First-principles data

## Y2Cu2Ga (space group Cmmm), (110) surface, 3.9 Å film
PBEsol results
density of states within about 0.2 eV of the Fermi level: 0.949 states/eV per atom

## orthorhombic TaIr$_{5}$ (space group Cmmm), neutral v$_{\mathrm{Ir}}$ (site 2 of 3), 36-atom cell
r²SCAN results
mean outward shift of the defect site's first shell of neighbours: -0.009 Å
largest shift of a host atom: 0.065 Å

## BaSr$_{2}$Zn, (110)-oriented film, about 8 Å thick (on the ordered crystal's own axes)
PBEsol results
work function: 2.55 eV

## Sc3AsTe (space group P21/m)
OFR2 results
remark: doubtful: it includes the strain energy of another functional's geometry
formation energy: -1.11 eV per atom

## majindeite (Mg$_{2}$Mo$_{3}$O$_{8}$), Bi$_{\mathrm{Mg}}$ (6-fold site), 1 in 4
PBEsol results
remark: doubtful: this method may have relaxed the cell to another structure than the given one
density of states within about 0.4 eV of the Fermi level: 0.128 states/eV per atom

## TiRh$_{2}$, (010)-oriented film, about 12 Å thick, with Hf for the outermost Ti
HSE06 results
density of states within about 0.2 eV of the Fermi level: 0.536 states/eV per atom

## A15 Zr$_{3}$Au (space group Pm$\bar{3}$n)
OFR2 results
formation energy: -0.37 eV per atom

## rhombohedral Sc$_{2}$GeTe (space group R$\bar{3}$m), neutral Sc$_{\mathrm{Ge}}$, 28-atom cell, from the pure elements
PBEsol results
formation energy: 3.72 eV

## tetragonal TiNb$_{3}$ (space group P4/mmm), Zr$_{\mathrm{Ti}}$, 1 in 8
PBEsol results
substitution energy: 0.23 eV

## rhombohedral MgY$_{2}$GeO$_{6}$ (space group R$\bar{3}$)
SevenNet-0 (machine-learned potential) results
elastic constant C44: 52.40 GPa
Poisson's ratio (Hill average): 0.293
longitudinal speed of sound in a polycrystal: 6.369 km/s
transverse speed of sound in a polycrystal: 3.443 km/s
elastic Debye temperature: 508.1 K

## rhombohedral Mo$_{6}$SnSe$_{8}$ (space group R$\bar{3}$), neutral Mo$_{\mathrm{i}}$, 30-atom cell, from the pure elements
SevenNet-l3i5 (machine-learned potential) results
formation energy: 1.20 eV

## tetragonal Pt$_{3}$Ag$_{5}$(110) slab (space group P4/mmm), 7.9 Å film
HSE06 results
work function: 4.52 eV

## tetragonal ZnO(100) slab (space group I4/m), 8.2 Å film
r²SCAN results
electron affinity: 3.94 eV
measured: ZnO (hexagonal, P63mc): electron affinity 4.57 eV

## WAl, (001)-oriented film, about 11 Å thick, with Ga for the outermost Al
PBEsol results
work function: 4.01 eV

## monoclinic Ti$_{2}$HfMoC$_{4}$ (space group C2/m)
r2SCAN+SOC results
remark: doubtful: it includes the strain energy of another functional's geometry
formation energy: -0.81 eV per atom

## tetragonal SrZnIn$_{2}$Sn (space group I4mm)
PET-OMat-S (machine-learned potential) results
lowest optical phonon at the zone centre (negative if imaginary): 22.11 cm⁻¹

## orthorhombic Sc$_{2}$Mo$_{2}$Cr$_{7}$Co (space group Cmm2), close pair
r²SCAN results
shortest distance between the two Co atoms: 2.516 Å

## tetragonal Ir$_{8}$Pd (space group I4/mmm)
PBEsol results
bulk modulus: 364 GPa

## tetragonal YAgIn$_{5}$ (space group P4/mmm), Cu$_{\mathrm{Ag}}$, 1 in 4
HSE06 results
substitution energy: -0.09 eV

## Au2Cu3In (space group P-62m), (10-10) surface, 8.5 Å film
HSE06 results
density of states within about 0.2 eV of the Fermi level: 0.273 states/eV per atom

## tetragonal CoPtCu (space group P4mm)
PBEsol results
formation energy: -0.02 eV per atom

## ilmenite CdSnO$_{3}$ (space group R$\bar{3}$), In$_{\mathrm{Sn}}$, 1 in 8
r²SCAN results
net spin moment of the cell: 1 μB
largest spin moment on one atom: 0.103 μB

## Ga4PAs3 (space group Cm), neutral As-on-P antisite (site 1 of 2), 32-atom cell, from the pure elements
PBEsol results
formation energy: 0.16 eV

## tetragonal Zr$_{2}$InGa$_{2}$ (space group P4/mbm), Al$_{\mathrm{Ga}}$, 1 in 12
r²SCAN results
lattice constant a: 6.965 Å
lattice constant c: 3.999 Å
mean distance from the doped site to its nearest neighbour: 2.435 Å
change in volume per atom: 0.258 %